r2SCAN gives ZrIrRhIn (I-4m2) a near-Fermi-level density of states (DOS, window half-width ≈ 0.4 eV) of 0.282 states/eV per atom. MS-PBEl predicts that a neutral S-on-Cu antisite in CuS2 (R-3m) (24-atom cell) has a near-Fermi-level density of states (DOS, window half-width ≈ 0.4 eV) of 0.366 states/eV per atom. PBEsol gives a substitutional Hf impurity at the Mo site in A15 Mo3Ge (1 in 24) a near-Fermi-level density of states (DOS, window half-width ≈ 0.4 eV) of 0.490 states/eV per atom. r2SCAN gives a neutral C vacancy defect (next to 3 Ta and 3 W) in Ta5W2VC8 (Cm) (48-atom cell) a near-Fermi-level density of states (DOS, window half-width ≈ 0.4 eV) of 0.342 states/eV per atom. PBEsol gives a neutral Ga vacancy defect (site 3 of 3) in Sr2IrPt3Ga4 (P-4m2) (30-atom cell) (remark: doubtful: it relaxed to a cell whose proportions differ from the given one's by over 8%) a near-Fermi-level density of states (DOS, window half-width ≈ 0.4 eV) of 0.396 states/eV per atom. LDA predicts that Pd2AgCu5 (I4/mmm) has a near-Fermi-level density of states (DOS, window half-width ≈ 0.4 eV) of 0.348 states/eV per atom. GAM predicts that orthorhombic copper germanium selenide has a near-Fermi-level density of states (DOS, window half-width ≈ 0.4 eV) of 0.171 states/eV per atom. HSE06+D3(BJ) gives a substitutional Nb impurity at the Mo site (site 3 of 3) in WMo3S2Te6 (Pm) (1 in 6) a near-Fermi-level density of states (DOS, window half-width ≈ 0.4 eV) of 0.183 states/eV per atom. HSE06 gives a substitutional Ta impurity at the Zr site in Zr4NbGa3 (I4/mcm) (4.17% Ta) a near-Fermi-level density of states (DOS, window half-width ≈ 0.4 eV) of 0.734 states/eV per atom. OFR2 gives Mg2CoZn3 (R-3m) a near-Fermi-level density of states (DOS, window half-width ≈ 0.4 eV) of 0.461 states/eV per atom. HSE06 gives a neutral Sn-on-Ag antisite in AgAuSn (F-43m) (24-atom cell) a near-Fermi-level density of states (DOS, window half-width ≈ 0.4 eV) of 0.323 states/eV per atom. r2SCAN gives a neutral W vacancy defect in Nb2WCo9 (P4/mmm) (48-atom cell) (remark: doubtful: the average over energy may be far from the value at the Fermi level itself, and can even change the other way) a near-Fermi-level density of states (DOS, window half-width ≈ 0.4 eV) of 0.958 states/eV per atom. EV93 predicts that Au4In5Sn3 (Cm) has a near-Fermi-level density of states (DOS, window half-width ≈ 0.4 eV) of 0.339 states/eV per atom. r2SCAN gives AlMo6 (C2/m) a near-Fermi-level density of states (DOS, window half-width ≈ 0.4 eV) of 0.630 states/eV per atom. PBEsol gives a substitutional Fe impurity at the Mn site in Mn2CoNi9 (P4/mmm) (1 in 8) a near-Fermi-level density of states (DOS, window half-width ≈ 0.4 eV) of 1.119 states/eV per atom, a spin polarization P close to the Fermi level of -31.57 %, a net magnetic moment of the simulation cell (spin only) of 55.01 Bohr magnetons and a max. atomic spin moment ms of 3.239 Bohr magnetons. HSE06 predicts that a neutral O interstitial in La2Y2Sn2O (I4/mmm) (35-atom cell) has a near-Fermi-level density of states (DOS, window half-width ≈ 0.4 eV) of 0.576 states/eV per atom.